First-principles data

formula & space group & functional & remark & result \\
\hline
ZrHgCd & Pnma, No. 62 & r²SCAN & - & energy relative to competing phases 24 meV per atom; density of states at the Fermi level 0.54 per eV per atom \\
SrLu2Se4 & Pnma & r²SCAN & - & energy relative to competing phases -28 meV per atom \\
PbAl$_2$O$_4$ & Cmcm, No. 63 & r²SCAN & with spin-orbit coupling & energy relative to competing phases 60 meV per atom \\
SrCa$_2$Ni$_3$Ir$_3$ & C2, No. 5 & r²SCAN & - & energy relative to competing phases 33 meV per atom; density of states at the Fermi level 0.58 per eV per atom \\
BiScO$_3$ & Pnma, No. 62 & r²SCAN & - & energy relative to competing phases 24 meV per atom \\
AcThRh$_2$ & Pmmn, No. 59 & r²SCAN & - & energy relative to competing phases 18 meV per atom; density of states at the Fermi level 0.58 per eV per atom \\
InHf$_3$S$_6$ & R$\bar{3}$, No. 148 & r2SCAN+rVV10 & with spin-orbit coupling & energy relative to competing phases 52 meV per atom \\
LuY$_9$Co$_8$Al$_6$ & Pm, No. 6 & r²SCAN & - & energy relative to competing phases 68 meV per atom; E$_{coh}$ per atom 4.46 eV/atom; density of states at the Fermi level 0.55 per eV per atom \\